DFT results

With B2GP-PLYP-D3(BJ)//ωB97X-D3(BJ), we obtain for the gas-phase dissociative ionization e⁻ + GeF4(NMe3) → GeF3(NMe3) + F⁺ + 2 e⁻ (remark: not checked against measurements) a thermochemical threshold at 0 K of 22.66 eV.
With r2SCAN-D4//ωB97X-D3(BJ), we obtain for the gas-phase electron–MnH(CO)4 collision process yielding the Mn(CO)4⁺ fragment ion, a neutral H atom and 2 free electrons (remark: not checked against measurements; a ground state's spin is unsure) a thermochemical threshold at 0 K of 10.62 eV.
With B2GP-PLYP-D3(BJ)//ωB97X-D3(BJ), we obtain for the formation of the CO⁺/RuI$_{2}$⁻ ion pair in electron collisions with free RuI$_{2}$(CO) molecules (remark: not checked against measurements) a thermochemical threshold at 0 K of 12.79 eV.
Calculations on the gas-phase dissociative ionization e⁻ + BMe2(AsH3) → BMe(AsH3)⁺ + CH3 + 2 e⁻ with ωB97M-V//ωB97X-D3(BJ) (remark: not checked against measurements; the neutral has a lower form) yield a thermochemical threshold at 0 K of 10.11 eV.
With CCSD(T)//ωB97X-D3(BJ), we obtain for the gas-phase dissociative electron attachment e⁻ + AlH(NHtBu) → Al(NHtBu) + H⁻ (remark: not checked against measurements) a thermochemical threshold at 0 K of 1.04 eV.
Calculations on the gas-phase dissociative ionization e⁻ + AlH2(nBu) → AlH2⁺ + nBu + 2 e⁻ with PBE0-D3(BJ)//ωB97X-D3(BJ) (remark: not checked against measurements) yield a thermochemical threshold at 0 K of 10.39 eV.
With PBE0-D3(BJ)//ωB97X-D3(BJ), we obtain for the gas-phase dissociative electron attachment e⁻ + Zr(NH2)(NMe2)2 → Zr(NH2)(NMe2) + NMe2⁻ (remark: not checked against measurements; a ground state's spin is unsure) a thermochemical threshold at 0 K of 3.51 eV.
Calculations on the gas-phase dissociative electron attachment e⁻ + ZrCp(NH2)3 → ZrCp(NH2)2 + NH2⁻ with r2SCAN-D4//ωB97X-D3(BJ) (remark: not checked against measurements) yield a thermochemical threshold at 0 K of 3.32 eV.
With B2GP-PLYP-D3(BJ)//ωB97X-D3(BJ), we obtain for the reaction SiHFClI(g) + e⁻ → SiHClI⁺(g) + F(g) + 2e⁻ (remark: not checked against measurements) a thermochemical threshold at 0 K of 13.92 eV.
Calculations on the gas-phase dissociative ionization e⁻ + As(tBu)Cl2 → As(tBu)Cl + Cl⁺ + 2 e⁻ with CCSD(T)//ωB97X-D3(BJ) (remark: not checked against measurements) yield a thermochemical threshold at 0 K of 16.23 eV.
Calculations on electron-impact ion-pair formation of Br⁺ and F⁻ from gas-phase BrF with PBE0-D3(BJ)//ωB97X-D3(BJ) (remark: not checked against measurements) yield a thermochemical threshold at 0 K of 10.99 eV.
With CCSD(T)//ωB97X-D3(BJ), we obtain for the gas-phase dissociative electron attachment e⁻ + WCl2Br2 → WClBr2⁻ + Cl (remark: not checked against measurements) a thermochemical threshold at 0 K of 1.75 eV.
Calculations on the gas-phase ion-pair process e⁻ + Mo(PF$_{3}$)$_{4}$ → Mo(PF$_{3}$)$_{3}$⁺ + PF$_{3}$⁻ + e⁻ with ωB97M-V//ωB97X-D3(BJ) (remark: not checked against measurements) yield a thermochemical threshold at 0 K of 9.76 eV.
Calculations on the gas-phase ion-pair formation e⁻ + Se(SMe)2 → Se(SMe)⁺ + SMe⁻ + e⁻ with CCSD(T)//ωB97X-D3(BJ) (remark: not checked against measurements; spin-contaminated) yield a thermochemical threshold at 0 K of 8.75 eV.
With PBE0-D3(BJ)//ωB97X-D3(BJ), we obtain for the gas-phase electron-impact dissociative ionization SnFCl$_{2}$ + e⁻ → Cl⁺ + SnFCl + 2e⁻ (remark: not checked against measurements) a thermochemical threshold at 0 K of 14.77 eV.
Calculations on the gas-phase ion-pair dissociation e⁻ + SeI$_{3}$ → SeI$_{2}$⁺ + I⁻ + e⁻ with r2SCAN-D4//ωB97X-D3(BJ) (remark: not checked against measurements) yield a thermochemical threshold at 0 K of 5.97 eV.
Calculations on the gas-phase ion-pair formation e⁻ + HfCl2(NMe2)2 → HfCl2(NMe2)⁺ + NMe2⁻ + e⁻ with r2SCAN-D4//ωB97X-D3(BJ) (remark: not checked against measurements) yield a thermochemical threshold at 0 K of 10.36 eV.
Calculations on the gas-phase dissociative electron attachment e⁻ + GaMe2I → GaMeI + CH3⁻ with B2GP-PLYP-D3(BJ)//ωB97X-D3(BJ) (remark: not checked against measurements) yield a thermochemical threshold at 0 K of 3.12 eV.
With ωB97M-V//ωB97X-D3(BJ), we obtain for the gas-phase electron-impact dissociative ionization MoCl$_{4}$ + e⁻ → Cl⁺ + MoCl$_{3}$ + 2e⁻ (remark: not checked against measurements) a thermochemical threshold at 0 K of 16.29 eV.
Calculations on electron-impact dissociative attachment of TeBr$_{3}$ gas forming TeBr$_{2}$ and Br⁻ with ωB97M-V//ωB97X-D3(BJ) (remark: not checked against measurements) yield a thermochemical threshold at 0 K of -2.28 eV.
Calculations on the GaBr$_{3}$-loss channel giving GaBr$_{3}$⁻ in gas-phase DEA to (GaBr$_{3}$)2 with PBE0-D3(BJ)//ωB97X-D3(BJ) (remark: not checked against measurements) yield a thermochemical threshold at 0 K of -1.10 eV.
With ωB97M-V//ωB97X-D3(BJ), we obtain for the gas-phase electron-impact dissociative ionization SiHBr$_{2}$I + e⁻ → Br⁺ + SiHBrI + 2e⁻ (remark: not checked against measurements) a thermochemical threshold at 0 K of 15.51 eV.
With r2SCAN-D4//ωB97X-D3(BJ), we obtain for the gas-phase dissociative electron attachment e⁻ + Ti(OiPr) → Ti + OiPr⁻ (remark: not checked against measurements; a ground state's spin is unsure) a thermochemical threshold at 0 K of 2.95 eV.
Calculations on the formation of the CO⁺/CoH(CO)$_{2}$⁻ ion pair in electron collisions with free CoH(CO)$_{3}$ molecules with ωB97M-V//ωB97X-D3(BJ) (remark: not checked against measurements; the double hybrid and the other functionals disagree) yield a thermochemical threshold at 0 K of 14.16 eV.
Calculations on Ge–F bond cleavage on electron attachment to gas-phase GeF giving F⁻ and neutral Ge with ωB97M-V//ωB97X-D3(BJ) (remark: not checked against measurements; an atom's spin-orbit lowering may be too small) yield a thermochemical threshold at 0 K of 1.94 eV.
Calculations on the gas-phase ion-pair dissociation e⁻ + WO$_{2}$Cl → WOCl⁺ + O⁻ + e⁻ with PBE0-D3(BJ)//ωB97X-D3(BJ) (remark: not checked against measurements) yield a thermochemical threshold at 0 K of 14.09 eV.
With B2GP-PLYP-D3(BJ)//ωB97X-D3(BJ), we obtain for the gas-phase dissociative electron attachment e⁻ + Hf(vinyl)Cl3 → HfCl3 + C2H3⁻ (remark: not checked against measurements) a thermochemical threshold at 0 K of 3.20 eV.
With PBE0-D3(BJ)//ωB97X-D3(BJ), we obtain for the gas-phase dissociative ionization e⁻ + Hdmap → dmap + H⁺ + 2 e⁻ (parent molecule: 1-dimethylamino-2-propanol, dmap: 1-dimethylamino-2-propoxyl radical) a thermochemical threshold at 0 K of 17.84 eV.
With CCSD(T)//ωB97X-D3(BJ), we obtain for electron-impact dissociative attachment of FeF(CO)$_{2}$ gas forming Fe(CO)$_{2}$ and F⁻ (remark: not checked against measurements; a ground state's spin is unsure; spin-contaminated) a thermochemical threshold at 0 K of 1.55 eV.
With B2GP-PLYP-D3(BJ)//ωB97X-D3(BJ), we obtain for the gas-phase dissociative ionization e⁻ + Ru(iPrCp) → Ru⁺ + iPrCp + 2 e⁻ (remark: not checked against measurements; an atom's spin-orbit lowering may be too small) a thermochemical threshold at 0 K of 10.62 eV.
With PBE0-D3(BJ)//ωB97X-D3(BJ), we obtain for the gas-phase dissociative ionization e⁻ + Et2S → CH3CH2SCH2CH2⁺ (rearranged) + H + 2 e⁻ (parent molecule: diethyl sulfide) (remark: not checked against measurements) a thermochemical threshold at 0 K of 10.17 eV.
Calculations on the gas-phase ion-pair formation e⁻ + Co(C2Me2)(CO)(NO) → Co(CO)(NO)⁻ + MeC≡CMe⁺ + e⁻ (C2Me2: 2-butyne) with ωB97M-V//ωB97X-D3(BJ) (remark: not checked against measurements; spin-contaminated) yield a thermochemical threshold at 0 K of 9.25 eV.